Q: What does r²SCAN give for a free-standing wire, 0.6 nm across and running along [100], of cubic CoSi2 (Fm-3m) (12 atoms per unit cell, composition Co4Si8) (remark: not checked against measurements; partly reconstructed from the ideal cut; magnetic here, unlike the bulk, perhaps spuriously)?
A: The excess energy over the bulk crystal (0 K) is 1.121 eV/atom and the excess energy per nominal surface area (0 K) is 2.15 J/m².

Q: What does RPBE on rescaled r2SCAN geometries give for a free-standing wire, 0.47 nm across and running along [110], of cubic NiSi2 (Fm-3m) (5 atoms per unit cell, composition Ni2Si3) (remark: not checked against measurements)?
A: The excess energy over the bulk crystal (0 K, surplus atoms referred to Ni metal) is 0.946 eV/atom and the excess energy per nominal surface area (0 K, surplus atoms referred to Ni metal) is 1.31 J/m².

Task: estimate the PBEsol on rescaled r2SCAN geometries result for a suspended (111)-oriented film, 3.06 nm in thickness, of cubic AlNi (Pm-3m) (atomic layers: 37, termination: Al on both faces) (remark: not checked against measurements).
Answer: excess energy over the bulk crystal (0 K, surplus atoms referred to Al metal) 0.079 eV/atom and excess energy per nominal surface area (0 K, surplus atoms referred to Al metal) 1.66 J/m²

Q: What does r²SCAN give for a suspended (110)-oriented film, 3.04 nm in thickness, of cubic Ta (Im-3m) (thickness of 13 atomic planes) (remark: not checked against measurements)?
A: The excess energy over the bulk crystal (0 K) is 0.189 eV/atom and the excess energy per nominal surface area (0 K) is 2.54 J/m².

Q: What does GGA-PBEsol give for a suspended (111)-oriented film, 1.81 nm in thickness, of cubic Pt (Fm-3m) (thickness of 8 atomic planes) (remark: not checked against measurements)?
A: The excess energy over the bulk crystal (0 K) is 0.192 eV/atom and the excess energy per nominal surface area (0 K) is 1.85 J/m².

Q: What does PBEsol on rescaled r2SCAN geometries give for a free-standing 0.48 nm diameter [001] nanowire of CuAl2 (I4/mcm) (6 atoms per repeat, as Al4Cu2) (remark: not checked against measurements)?
A: The excess energy over the bulk crystal (0 K) is 1.198 eV/atom and the excess energy per nominal surface area (0 K) is 1.59 J/m².

Task: estimate the r²SCAN result for a suspended (110)-oriented film, 0.45 nm in thickness, of tetragonal Si2W (I4/mmm) (thickness of 2 atomic planes) (remark: not checked against measurements).
Answer: excess energy over the bulk crystal (0 K) 0.874 eV/atom and excess energy per nominal surface area (0 K) 2.37 J/m²

Task: estimate the PBEsol on rescaled r2SCAN geometries result for a suspended (111)-oriented film, 0.44 nm in thickness, of cubic Rh (Fm-3m) (thickness of 2 atomic planes) (remark: not checked against measurements; the relaxation wasn't fully converged).
Answer: excess energy over the bulk crystal (0 K) 0.927 eV/atom and excess energy per nominal surface area (0 K) 2.40 J/m²

Q: What does RPBE on rescaled r2SCAN geometries give for a free-standing wire, 0.83 nm across and running along [110], of cubic Nb (Im-3m) (14-atom repeat unit) (remark: not checked against measurements)?
A: The excess energy over the bulk crystal (0 K) is 1.187 eV/atom and the excess energy per nominal surface area (0 K) is 2.14 J/m².

Task: estimate the RPBE on rescaled r2SCAN geometries result for a free-standing 1.23 nm diameter [10-10] nanowire of TaN (P-6m2) (56 atoms per repeat, as Ta28N28) (remark: not checked against measurements).
Answer: excess energy over the bulk crystal (0 K) 0.641 eV/atom and excess energy per nominal surface area (0 K) 2.88 J/m²

Task: estimate the r²SCAN result for a suspended (110)-oriented film, 0.51 nm in thickness, of cubic Cu (Fm-3m) (thickness of 4 atomic planes) (remark: not checked against measurements).
Answer: excess energy over the bulk crystal (0 K) 0.512 eV/atom and excess energy per nominal surface area (0 K) 1.82 J/m²

Q: What does PBEsol on rescaled r2SCAN geometries give for a free-standing wire, 0.46 nm across and running along [100], of tetragonal Al3Ti (I4/mmm) (D022 structure, 4 atoms per repeat, as Al3Ti) (remark: not checked against measurements)?
A: The excess energy over the bulk crystal (0 K) is 1.843 eV/atom and the excess energy per nominal surface area (0 K) is 2.16 J/m².